Computed values

1. (101) surface of α-cristobalite SiO2 with 4.9 Q³ silanols/nm², gain peak (mostly the rock of CH3 bonded to O) in the infrared difference spectrum (after less before, reacting groups only, field normal to the surface, 20 cm-1 line width) of the step O-H* + Si(nPr)(OMe)3 → O-Si(OMe)3* + C3H8, 1.6 nm² cell: r²SCAN+rVV10 (remark: such values missed their lab check in r2SCAN+rVV10; the product may have lower forms) harmonic normal-mode frequency 1207 cm^-1